Computed values

We ran RPBE ΔSCF on r2SCAN+rVV10 geometries on a surface Co atom (bonded to 9 Co, and to C of the adsorbate; 0.1 Å above the adsorbate-free surface's top heavy atom; one of 3 alike) beside intact adsorbed CO on bare Co(0001) slab (coverage 1.19 per nm²) (remark: about the mean of a spin-split line) and found that its core-level Co 2p3/2 binding-energy shift (relative to the substrate's own line) is -0.12 eV.